First-principles data

compound, symmetry, case, functional, remark, substitution energy [eV]
CdInAlO₄, Imma, "Cd-site Tl, substituted fraction x = 1/4", vdW-DF2, doubtful: it includes the strain energy of another functional's geometry, 1.87
half-Heusler TiPtGe, F4̄3m, "Pt-site Ir, substituted fraction x = 1/8", revPBE, doubtful: it includes the strain energy of another functional's geometry, 0.59
BaCu₂PAs, I4mm, "As-site Sb, substituted fraction x = 1/5", optB88-vdW, doubtful: it includes the strain energy of another functional's geometry, 0.49
Al5P2As3, Cm, "Te substituting for As (site 3 of 3), 1 in 9", LAK, doubtful: it includes the strain energy of another functional's geometry, 1.95
LaAl₆, P4/nbm, "La-site Zr, substituted fraction x = 1/4", PET-MAD-S 1.6 (machine-learned potential), -, 1.00
zinc-blende GeC, F-43m, "P substituting for Ge, 1 in 16", DFT-PBEsol, -, 0.67
NbSSe, P6̄m2, "Nb-site Bi (next to 6 S), substituted fraction x = 1/8", DFT (r2SCAN), doubtful: it includes the strain energy of another functional's geometry, 3.99
ordered Ge₀.₃₇₅Si₀.₆₂₅, P1, "Si-site In (site 5 of 5), substituted fraction x = 1/20", PET-OMAD-S (machine-learned potential), -, 0.95
chalcopyrite silver selenogallate, -, "Se-site S, substituted fraction x = 1/16", SevenNet-0 (machine-learned potential), -, -0.07
NaSn5, P-421m, "W substituting for Na, 1 in 4", DFT-PBEsol, -, 4.34
Zr₂TiSiO₈, I4̄m2, "Ti-site Bi, substituted fraction x = 1/4", DFT-PBE, -, 8.16
ordered Al₀.₂₅Ga₀.₇₅N, P3m1, "N-site C (site 4 of 4), substituted fraction x = 1/16", DFT (r2SCAN), -, 3.60
Ag3Cu3AlSn, Pm, "Pd substituting for Cu (site 1 of 3), 1 in 12", DFT-PBE, -, -0.89
Zn5S2Se2Te, Imm2, "Sb substituting for Se (site 2 of 2), 1 in 6", PBE+D3, doubtful: it includes the strain energy of another functional's geometry, 2.60
2H-WS2, P63/mmc, "As substituting for S, under +3% of biaxial strain in the (0001) plane, 1 in 16", DFT (LDA), -, 1.93
MgZn₂S₂Se, P3m1, "Se-site As, biaxially strained by +1.5% in the ordered crystal's own (0001) plane, 1 out of 4", RPBE, -, 2.02
ordered Ge₂.₅Si₀.₅N₄, R3̄m, "Ge-site Ga (4-fold site), substituted fraction x = 1/10", PET-OMat-S (machine-learned potential), -, 0.40
Ir3Ge7-type trimolybdenum heptaantimonide, -, "Sb-site Pb (7-fold site), substituted fraction x = 1/28", SevenNet-0 (machine-learned potential), -, 0.66
LiHS (lithium bisulfide), Ama2, "Li-site Pb, substituted fraction x = 1/16", PET-OMat-S (machine-learned potential), -, 2.69
CuAu-ordered In₀.₅Ga₀.₅P, -, "In-site Mg, substituted fraction x = 1/8", DFT-PBE, -, 0.09
Li₂PdAl, F4̄3m, "Al-site Hg, substituted fraction x = 1/8", MACE-MPA-0 (machine-learned potential), -, 0.53
TiTaNb₂N₄, P3m1, "Ta-site Bi, substituted fraction x = 1/4", DFT-PBEsol, -, 7.16
Co₃Pt₂Ni₃, Pmmm, "Co-site Mn (next to 2 Co, 6 Ni and 4 Pt), substituted fraction x = 1/12", PET-OMat-S (machine-learned potential), -, -0.54
CdZn₅STe₅, P3m1, "Cd-site In, substituted fraction x = 1/4", r²SCAN+D3(BJ)-ATM, doubtful: it includes the strain energy of another functional's geometry, 0.96